Ag₂InS₄Sc [P2/m, monoclinic] by PBE0 -> calculated lowest direct band-gap energy E_dir 3.143 eV, median photon energy of the optical transitions 6.719 eV